Calculated properties

Formula  Space group  Case  Method  Remark  Result
amorphous In-Ga-Zn oxide (In:Ga:Zn = 1:1:4)  -  O atom (bonded to 4 Zn; 2.67 Å from the defect) at an O vacancy (charge +2; the missing O was bonded to 1 Ga and 3 Zn; nearest metals Zn at 1.8 Å, Zn at 2.3 Å, Zn at 2.3 Å, Ga at 2.3 Å and Ga at 3.2 Å)  LAK on r²SCAN geometries  such values missed their lab check; a learned potential made the glass; includes a lasting rearrangement of the glass  ¹⁷O quadrupolar coupling constant C_Q -2.58 MHz
pristine NiSi(010) in the Pnma setting with b as the smallest lattice parameter  -  F atom (in C4F5; bonded to C; F-C 1.42 Å; one of 4 alike) of reacted hexafluorobutadiene (split into C4F5 (on Ni and Si) and F (on Si)), areal coverage of 0.89 per square nanometer  r²SCAN on r²SCAN+rVV10 geometries  the thin slab distorts; the surface is metastable, as it has a lower form; other products may be lower  Bader charge on F in the ground state -0.67 e; Bader charge on core-ionised F, counting the hole's positive charge 0.01 e; adsorbate Bader electron gain in the core-hole state (overstates charge transfer) 0.48; initial-state ΔBE(F 1s) range across like atoms (max − min) 0.46 eV
adsorbed O2 on clean RuAl(110)  -  undissociated, 1.00 molecules/nm²  r²SCAN+rVV10  at best metastable, as a reacted form is lower in r2SCAN+rVV10  surface preparation energy (distortion to the adsorption geometry) 0.26 eV; adsorbate strain energy (distortion/interaction analysis) 0.83 eV; interaction energy of the deformed adsorbate and surface -3.22 eV; nonlocal vdW term of the adsorption energy -0.15 eV; change in zero-point vibrational energy on adsorption 0.05 eV; highest harmonic vibrational frequency of the adsorbate 761 1/cm
bare monoclinic HfO2(-111) substrate  -  ordered monolayer of the carboxylic acid C13H10O2 (R-COOH → RCOO* + H*, R = biphenyl-4-yl, H* on a surface anion)  rev-vdW-DF2  this kind of calculation missed its lab check  grafting density σ with the lower energy per molecule (tested at 2.29 and 4.58) 2.29 molecules/nm²
formation of the CH3CHF⁺/CH3⁻ ion pair in electron collisions with free CH3CHFCH3 molecules  -  parent molecule: 2-fluoropropane  r²SCAN-D4//ωB97X-D3(BJ)  not checked against measurements  thermodynamic threshold (T = 0 K) 11.59 eV
bare (111)-oriented rhodium surface  -  surface Rh atom (bonded to H and 9 Rh, and to C of the adsorbate; 0.1 Å above the adsorbate-free surface's top heavy atom; one of 2 alike) beside intact adsorbed Ru(EtCp)2, areal coverage of 1.01 per square nanometer  RPBE ΔSCF on r²SCAN+rVV10 geometries  its lab check passed, but had no case like this; partly dissociated, with a bond stretched by over 18%  Rh 3d5/2 core-level binding energy (CLBE, Fermi-level reference, aligned to one measured peak) 306.92 eV; Rh 3d5/2 core-level shift with respect to the substrate line -0.30 eV
aqueous equilibrium [VO(OH)3] + Cl⁻ + H2O + H⁺ ⇌ [VO2Cl(H2O)3]  -  -  ωB97M-V/C-PCM//B3LYP-D4 with no outer waters and a literature proton hydration energy  not checked against measurements, and ωB97M-V/SMD's mean absolute error on binding constants is 8.1 log units  log_10 K (25 °C) -6.4
P21/c monoclinic phase of ZrO2 with In dopants on 12.5% of cation sites and Nb co-dopants on 12.5%  -  no applied stress, one SQS realization with cell contents Zr24In4Nb4O64  r²SCAN+rVV10  not checked against measurements  smallest of the three pseudocubic lattice parameters 5.111 Å; intermediate axis length of the pseudocubic unit cell 5.217 Å; longest pseudocubic lattice parameter 5.278 Å
W (110), bare  -  reaction SiH3(NiPr2) → SiH2(NiPr2)* + H* (SiH3(NiPr2) = (diisopropylamino)silane) at a full inhibitor layer of aniline (bound by aniline → C6H6N* + ½ H2; 2.0 per nm²), less one molecule per cell,, slab cell with a surface area of 1.48 nm²  r²SCAN+rVV10  not checked against measurements; other bonds change too  apparent activation energy relative to the separated reactants -4.22 eV; adsorbed-product state energy with respect to the isolated reactants -4.53 eV
the gas-phase dissociative ionization e⁻ + Ru(CO)4(OH2) → Ru(CO)4 + H2O⁺ + 2 e⁻  -  -  r²SCAN-D4//ωB97X-D3(BJ)  not checked against measurements  thermodynamic threshold (T = 0 K) 12.73 eV
YAG (Y3Al5O12)  Ia-3d  magnesium dopant on an yttrium site (Mg(Y))  HSE06  a charge may not be stable; not checked against measurements  ZPL of the conduction-band-to-defect transition (initial charge state 0) 5.31 eV; lattice relaxation energy for electron capture by the 0 charge state 1.34 eV; average phonon energy for electron capture in charge state 0 70 meV; Huang–Rhys factor S (lower bound, electron capture, q = 0) 19.0; classical barrier for nonradiative electron capture in the 0 charge state 2.93 eV; emission peak energy for radiative electron capture in charge state 0 3.97 eV
gas-phase reaction CH3CCN(CH3)CH3 → CH3N(CH3)CCCH2 + H  -  -  a collision-limit estimate on ωB97M-V//PBE0-D3(BJ) with Lindemann falloff  not checked against measurements  log10 of an upper bound on the rate constant in s⁻¹ at 300 °C, in 100 Pa of N2 -16.2